## orthorhombic magnesium silver zinc sulfide (MgAgZn2S4) (Ama2)
DFT-r2SCAN results
θ_D from elastic constants: 261.9 K

## VHfSe3Te (Pm)
r2SCAN+D3(BJ) results
heat of formation: -1.03 eV/atom

## tetragonal ordered Sr2Zn0.5Cd0.5Sn2OS6 (P-4)
DFT-PBEsol results
remark: doubtful
hole effective mass (harmonic mean over directions): 1.535 m₀

## triclinic C2H6N10S2 (P-1), pressure: 4.5 GPa
rVV10 results
frequency of the lowest Γ-point optical mode (negative values denote imaginary frequencies): 120.5 cm-1

## hexagonal Sr-Au-Bi compound SrAuBi (P-6m2)
RPA@r2SCAN results
heat of formation: -0.74 eV/atom

## hexagonal Xe (P63/mmc)
rVV10 results
cell volume per atom: 54.4 A^3/atom

## monoclinic titanium aluminum nitride (TiAlN2) (Cm)
MACE-MPA-0 (machine-learned potential) results
K_0: 192 GPa

## tetragonal ordered Ta0.625Nb0.375 (P4/mmm)
DFT-r2SCAN results
heat of formation: 0.00 eV/atom